{"formula": "diamond-cubic Ge", "case": "H_i–V_Ge complex, at the measured lattice, charge 0, spin 1/2, about Cs symmetry, nucleus: Ge with 4 Ge at 2.45 to 2.48 Å, 2.48 Å from the atom with the most spin, mean of 2 alike", "xc": "DD-PBE0 on HSE06 geometries", "remark": "probably depends on the cell's size; sensitive to the k-mesh; rough, as it's sensitive to the k-mesh; the isotropic part lacks core polarization", "isotropic ⁷³Ge hyperfine coupling a [MHz]": -6.58, "axial ⁷³Ge hyperfine coupling b (A∥ = a + 2b) [MHz]": -2.09}